According to MACE-MPA-0 (machine-learned potential), Ba2MgO3 (C2/c, #15) has a formation enthalpy of -2.7 eV per atom.

At the BEEF-vdW level, YPd5Al2 (I4/mmm, #139) (remark: doubtful: it includes the strain energy of another functional's geometry) shows a formation enthalpy of -0.9 eV per atom.

At the r2SCAN+SOC level, SrCa3Rh (P-1, #2) shows a formation enthalpy of -0.2 eV per atom.

According to r2SCAN+rVV10, MnIr2Ni6 (P-1, #2) (remark: not the ground state; doubtful: it includes the strain energy of another functional's geometry) has a formation enthalpy of -0.1 eV per atom.

At the DFT-PBEsol level, Y2Sc6Sb7As (Imm2) shows a formation enthalpy of -1.1 eV per atom.

According to DFT-PBEsol, BaMgO2 (P3121) has a formation enthalpy of -2.6 eV per atom.

At the WC level, BaCuAgO2 (C2/c, #15) (remark: doubtful: it includes the strain energy of another functional's geometry) shows a formation enthalpy of -1.2 eV per atom.

At the MACE-MPA-0 (machine-learned potential) level, RuSn8 (P-62m, #189) shows a formation enthalpy of 0.0 eV per atom.

At the vdW-DF3-opt1 level, LaAl2C2 (P-3m1, #164) (remark: doubtful: it includes the strain energy of another functional's geometry) shows a formation enthalpy of -0.3 eV per atom.

According to OFR2, BiGaSnTe (R3m, #160) (remark: doubtful: it includes the strain energy of another functional's geometry) has a formation enthalpy of -0.1 eV per atom.

According to SevenNet-l3i5 (machine-learned potential), YPdGe2 (Cmcm, #63) has a formation enthalpy of -0.7 eV per atom.

At the DFT (r2SCAN) level, Ag7CuAu (Cm, #8) shows a formation enthalpy of 0.0 eV per atom.